DFT results

At the SCC-DFTB (tight binding) level, a neutral lattice vacancy in hcp elemental silver (calculated in a cell of 36 atoms) shows a N(E) within ~0.4 eV of E_F of 0.350 states/eV per atom.
According to PBE+D3(BJ), a neutral S vacancy defect (site 2 of 5) in Hf2TaS5Se [No. 156] (calculated in a cell of 36 atoms) has a N(E) within ~0.4 eV of E_F of 0.374 states/eV per atom.
At the GGA-PBE level, inverse Heusler Mn2RuSi [F-43m] (remark: doubtful) shows a N(E) within ~0.4 eV of E_F of 0.490 states/eV per atom, a degree of spin polarisation around E_F of 78.81 % and a maximum spin magnetic moment on a single atom of 2.647 μB.
At the AM05 level, ZrSnTe [No. 129] shows a N(E) within ~0.4 eV of E_F of 0.277 states/eV per atom.
According to LAK, Ta2Nb2CN2 [No. 22] has a N(E) within ~0.4 eV of E_F of 0.402 states/eV per atom.
According to r2SCAN+D3(BJ), a neutral Se vacancy defect in TaMoS2Se2 [No. 187] (calculated in a cell of 24 atoms) has a N(E) within ~0.4 eV of E_F of 0.408 states/eV per atom.
At the AM05 level, a Bi-on-Ge substitution (site 1 of 4) in Sn2Si3CGe4 [No. 44] (Bi doping level: 12.5%) shows a N(E) within ~0.4 eV of E_F of 0.147 states/eV per atom.
According to GGA-PBE, IrCoPd2As2 [No. 31] has a N(E) within ~0.4 eV of E_F of 0.429 states/eV per atom, a VRH shear modulus G of 45.48 GPa and a VRH-averaged elastic modulus E of 125.3 GPa.
At the AM05 level, neutral B in an interstitial position in HfZrCN [No. 123] (calculated in a cell of 32 atoms) shows a N(E) within ~0.4 eV of E_F of 0.247 states/eV per atom.
At the rVV10 level, NbMoSe2Te2 [No. 187] (remark: doubtful) shows a N(E) within ~0.4 eV of E_F of 0.502 states/eV per atom.
At the DFT-LDA level, GaAlNAs [P3m1] shows a N(E) within ~0.4 eV of E_F of 0.091 states/eV per atom.
At the GGA-PBEsol level, a Ta-on-Zr substitution (next to 6 N) in Zr3CN2 [No. 164] (Ta doping level: 8.33%) shows a N(E) within ~0.4 eV of E_F of 0.300 states/eV per atom.
At the r2SCAN meta-GGA level, a Ga-on-Al substitution in Ti2AlN [No. 194] (Ga doping level: 25%) shows a N(E) within ~0.4 eV of E_F of 0.420 states/eV per atom.
At the DFT-LDA level, a neutral B interstitial in HfZrTiN3 [P3m1] (24-atom cell) shows a N(E) within ~0.4 eV of E_F of 0.335 states/eV per atom.
At the RPBE level, a Sc-on-Ti substitution in FeB-type titanium monosilicide [No. 62] (Sc doping level: 6.25%) shows a N(E) within ~0.4 eV of E_F of 0.436 states/eV per atom.
According to GGA-PBE, a neutral C interstitial in Ti2InC [P63/mmc] (32-atom cell) has a N(E) within ~0.4 eV of E_F of 0.434 states/eV per atom.
According to r2SCAN meta-GGA, a neutral Ru antisite on the Lu site in LuRu2Si2 [No. 139] (calculated in a cell of 25 atoms) has a N(E) within ~0.4 eV of E_F of 0.478 states/eV per atom.
According to r2SCAN+D3(BJ), PtSeTe [No. 164] (remark: doubtful) has a N(E) within ~0.4 eV of E_F of 0.317 states/eV per atom.
According to PBE+D2, a neutral Mg vacancy (next to 3 Ge and 9 Mg) in Mg5Ge [R32] (24-atom cell) has a N(E) within ~0.4 eV of E_F of 0.429 states/eV per atom.
At the AM05 level, a neutral C vacancy defect (site 2 of 4) in Sn2Si3C4Ge [No. 8] (calculated in a cell of 30 atoms) shows a N(E) within ~0.4 eV of E_F of 0.237 states/eV per atom.
At the PBEsol+U level, ZrTiN2 [No. 123] shows a N(E) within ~0.4 eV of E_F of 0.402 states/eV per atom.
According to r2SCAN meta-GGA, a neutral lattice vacancy in alpha-yttrium (calculated in a cell of 36 atoms) has a N(E) within ~0.4 eV of E_F of 1.650 states/eV per atom.
According to r2SCAN meta-GGA, an As-on-C substitution in Si3C [No. 2] (1 in every 8 substituted) has a N(E) within ~0.4 eV of E_F of 0.136 states/eV per atom.
At the GGA-PBE level, a freestanding sheet of Nb2SeTe3 shows a N(E) within ~0.4 eV of E_F of 0.756 states/eV per atom.
According to GGA-PBE, Li substituting for Ni (next to 4 Mn and 8 Ni) in MnFePtNi5 [P4/mmm] (20% Li) has a N(E) within ~0.4 eV of E_F of 0.716 states/eV per atom, a degree of spin polarisation around E_F of -25.26 %, a total magnetic moment per cell of 9.052 μB and a maximum spin magnetic moment on a single atom of 3.301 μB.
According to GGA-PBE, CaF2-type cobalt disilicide has a N(E) within ~0.4 eV of E_F of 0.355 states/eV per atom.
According to r2SCAN meta-GGA, a Sn-on-Sb substitution in La4BiSb [No. 107] (1 in every 5 substituted) has a N(E) within ~0.4 eV of E_F of 1.096 states/eV per atom.
At the PBE+D3(BJ) level, HfZrS3Te [No. 156] (remark: doubtful) shows a N(E) within ~0.4 eV of E_F of 0.205 states/eV per atom.
According to GGA-PBEsol, a neutral Li vacancy defect in LiHg2Bi [No. 225] (calculated in a cell of 32 atoms) has a N(E) within ~0.4 eV of E_F of 0.341 states/eV per atom.
According to PBE+D3(BJ), an As-on-Se substitution (site 3 of 4) in NbW2MoSe8 [No. 187] (1 in every 24 substituted) (remark: doubtful) has a N(E) within ~0.4 eV of E_F of 0.305 states/eV per atom.
According to BLYP, Ba2TiRuO6 [No. 225] has a N(E) within ~0.4 eV of E_F of 0.311 states/eV per atom, a degree of spin polarisation around E_F of -46.57 % and a maximum spin magnetic moment on a single atom of 1.235 μB.
According to optB88-vdW, a Cd-on-In substitution in L12 Pt3In [No. 221] (1 in every 8 substituted) has a N(E) within ~0.4 eV of E_F of 0.686 states/eV per atom.